{"compound": "CoPd3Ni3", "space_group": "R3m", "system": "(11-20) surface, 5.2 Å film", "method": "r2SCAN meta-GGA", "E_vac − EF [eV]": 4.52}
{"compound": "Ti2Rh", "space_group": "Cmcm", "system": "(001) surface, 8.7 Å film", "measured": "bulk Ti2Rh (phase not stated): band gap 0 eV (a metal, no gap)", "method": "HSE06 hybrid DFT", "theoretical band-gap energy [eV]": 0.00}
{"compound": "AgSn2InTe4", "space_group": "P2/m", "system": "neutral Sn on the Te site (next to 1 Ag, 2 In and 3 Sn), 32-atom cell, from the pure elements", "method": "MACE-MPA-0 (machine-learned potential)", "E_form [eV]": 0.73}
{"compound": "Y3Cu", "space_group": "P4/mmm", "method": "LDA (VWN)", "near-Fermi-level density of states (DOS, window half-width ≈ 0.2 eV) [states/eV per atom]": 1.386, "average vF [10⁵ m/s]": 2.379}
{"compound": "Zr2TiSe6", "system": "neutral Ti on the Zr site in a sheet, 36-atom cell, from the pure elements", "method": "DFT (PBEsol)", "E_form [eV]": 0.67}
{"compound": "Ti2Co3NiSi4", "space_group": "C222", "method": "DFT-LDA", "remark": "doubtful: it includes the strain energy of another functional's geometry", "ΔEf [eV per atom]": -0.71}
{"compound": "CaCu2Sb2O4Se2", "space_group": "I4/mmm", "system": "neutral Cu vacancy, 44-atom cell, from the pure elements", "method": "HSE06+D3(BJ)", "remark": "doubtful: it includes the strain energy of another functional's geometry", "E_form [eV]": 1.76}
{"compound": "CaAl4", "space_group": "I4/mmm", "system": "(100) surface, 6.4 Å film", "method": "r2SCAN meta-GGA", "E_vac − EF [eV]": 4.15}
{"compound": "SrV2O6", "space_group": "C2/m", "method": "r²SCAN+D3(BJ)", "remark": "doubtful", "effective mass of electrons [m₀]": 1.97}
{"compound": "Y2AlCo2Ir", "space_group": "C2/m", "method": "MACE-MPA-0 (machine-learned potential)", "S-wave velocity of the polycrystalline material [km s⁻¹]": 2.241, "elastic-constant Debye temperature TD [K]": 292.2}
{"compound": "MnPtSe4", "space_group": "C2/m", "method": "DFT-LDA", "remark": "not the ground state", "magnetization M [Bohr magnetons per atom]": 0.46}
{"compound": "ordered Hf0.5Ti1.5P", "space_group": "I4mm", "method": "HSE06 hybrid DFT", "remark": "doubtful: it includes the strain energy of another functional's geometry", "ΔEf [eV per atom]": -1.18}
{"compound": "ordered Ta0.5Nb0.5C", "space_group": "I41/amd", "system": "(001) surface, 11.1 Å film", "method": "r2SCAN meta-GGA", "E_vac − EF [eV]": 3.62}
{"compound": "Mg7Au", "space_group": "Fm-3m", "system": "neutral Au on the Mg site (next to 2 Au and 10 Mg), 64-atom cell, Au-rich", "method": "OFR2", "remark": "doubtful: it includes the strain energy of another functional's geometry", "E_form [eV]": -1.11}
{"compound": "Ca2Sb2O2Se3", "space_group": "C2/m", "method": "r2SCAN meta-GGA", "effective mass of electrons [m₀]": 0.31}
{"compound": "Sr2FeO3F", "space_group": "I4mm", "system": "neutral O vacancy (next to 1 Fe), 28-atom cell", "method": "DFT (PBEsol)", "remark": "doubtful: the moment doesn't fit the electron count, so bands are partly filled on this k-mesh", "cell spin magnetic moment [μB]": 1.111, "largest atomic spin magnetic moment [μB]": 3.157}
{"compound": "YNiCuSi2", "space_group": "I-4m2", "system": "(100) surface, 7.9 Å film", "method": "r2SCAN meta-GGA", "average nearest-neighbour interatomic distance [Å]": 2.409, "distance between the top and bottom atomic planes of the slab [Å]": 6.230, "smallest interatomic separation [Å]": 2.232}
{"compound": "CuBS2", "space_group": "I-42d", "system": "Cu-site Re, 1 in 8", "method": "DFT (PBEsol)", "ΔE_sub [eV]": 4.00}
{"compound": "Nb4AuZnC2", "space_group": "P-6m2", "system": "neutral C on the Zn site, 32-atom cell, from the pure elements", "method": "r2SCAN meta-GGA", "E_form [eV]": 2.98}
{"compound": "AgSn5", "space_group": "Cmmm", "method": "r2SCAN meta-GGA", "near-Fermi-level density of states (DOS, window half-width ≈ 0.2 eV) [states/eV per atom]": 0.466}
{"compound": "BaP2O4H4", "space_group": "Ccce", "system": "O-site F, 1 in 16", "method": "r²SCAN+D4", "cell spin magnetic moment [μB]": 1, "largest atomic spin magnetic moment [μB]": 0.152}
{"compound": "Fe4Pd3Ni", "space_group": "C2/m", "system": "(010) surface, 6.8 Å film", "method": "r2SCAN meta-GGA", "specific surface energy [J m⁻²]": 2.04}
{"compound": "Na2AgAsS4", "space_group": "I-4", "system": "neutral As self-interstitial, 32-atom cell, from the pure elements", "method": "WC", "remark": "doubtful: it includes the strain energy of another functional's geometry", "E_form [eV]": 0.90}
{"compound": "FePt12In3", "space_group": "P4/mmm", "system": "neutral Pt vacancy (site 3 of 5), 32-atom cell", "method": "DFT (PBEsol)", "near-Fermi-level density of states (DOS, window half-width ≈ 0.4 eV) [states/eV per atom]": 0.722, "spin polarization around the Fermi energy [%]": -1.09, "cell spin magnetic moment [μB]": 8.799, "largest atomic spin magnetic moment [μB]": 3.322}